When BaMg11Ag in C2/m is calculated with DFT (r2SCAN), the volume per atom is 24.5 Å³/atom.
We ran DFT (r2SCAN) on Ti6PdGe2 in P-62m and found that its volume per atom is 16.4 Å³/atom.
When PdZrF6 in Fm-3m is calculated with DFT (r2SCAN), the volume per atom is 18.2 Å³/atom.
When MgCrV(PO4)2F2 in P1 is calculated with r2SCAN+U, the volume per atom is 11.6 Å³/atom.